Compound; Symmetry; System; experimental value; Functional; Remark; Result
trigonal Mg₂ZnO₃; P3̄m1; (0001) plane strained biaxially by +3%; -; GGA-PBEsol; -; "lowest optical phonon frequency at Γ (imaginary shown as negative) 126.3 1/cm; orientationally averaged electronic relative permittivity εr,∞ 3.828; directionally averaged long-wavelength refractive index 1.956; signed birefringence (nε − nω) -0.041"
monoclinic GaAlO₃; Cm; [100] axis strained uniaxially by +4.5%; -; GGA-PBE; doubtful; hole effective mass (harmonic mean over directions) 2.427 m0
monoclinic Pb₄Cd₄S₇Se; Cm; [001] axis strained uniaxially by +2.4%; -; GGA-PBEsol; -; V/N 29 Å3/atom
tetragonal HfZr₃N₄; P4/mmm; -; -; PW91; -; D(EF) 0.315 states/eV per atom
cubic SrSnO₃; -; at p = 10 GPa; -; GGA-PBEsol; -; average electron effective mass 0.23 m0
LiCuMn2O4; P-1; -; -; GGA-PBE; without LO-TO splitting; highest Γ-point phonon frequency 710 1/cm
fcc Ni; -; -; shear modulus 80 GPa, Young's modulus 200 GPa (fcc, 298 K), C11 246.5 GPa (single crystal, 293 K, adiabatic); GGA-PBE; -; "electronic density of states near the Fermi level (within about 0.2 eV) 1.699 states/eV per atom; mean Fermi speed 2.770 10⁵ m/s; near-EF spin polarization -79.73 %; Voigt–Reuss–Hill shear modulus 94.36 GPa; Young's modulus (Voigt–Reuss–Hill average) 244.0 GPa; elastic constant C11 275.2 GPa"
tetragonal Ba₂ZrTiO₆; P4/mmm; -; -; r²SCAN; doubtful; average electron effective mass 0.75 m0